{"compound": "grain boundary diffusion of O along the Σ5 (310)[001] symmetric tilt grain boundary in fcc Rh", "method": "PBEsol", "remark": "the same calculation in r2SCAN missed its lab check", "Em(O_i) along [001] [eV]": 0.72, "Em(O_i) along [1-30] [eV]": 0.71}